DFT results

MoCl4* + SiH3* → MoCl3* + SiH3Cl* over the Mo/Si-terminated (110) surface of the tetragonal polymorph of MoSi2 was studied in rev-vdW-DF2, where its stretched Mo-Cl bond length in the TS geometry (bond breaking) equals 4.74 angstrom, its d(Cl–Si) at the transition state for the incipient bond equals 2.97 angstrom, its abs(ν_imag) at the TS, rigid slab equals 75 cm⁻¹, its net charge on the adsorbate at the saddle point (Bader partitioning) equals -1.50 e and its ZPE(TS) − ZPE(reactant state) equals -0.01 eV.
Within rev-vdW-DF2, the reaction MoOCl4* + B* → MoOCl3* + BCl* on Mo(321) precovered with 16.2 B per nm² (1.11 nm² cell) (remark: the surface itself rearranges; the search may have missed a lower arrangement of the layer) is found to have a stretched Mo-Cl bond length in the TS geometry (bond breaking) of 2.72 angstrom, a d(Cl–B) at the transition state for the incipient bond of 2.20 angstrom, an abs(ν_imag) at the TS, rigid slab of 125 cm⁻¹, a net charge on the adsorbate at the saddle point (Bader partitioning) of -1.65 e and a ZPE(TS) − ZPE(reactant state) of -0.03 eV.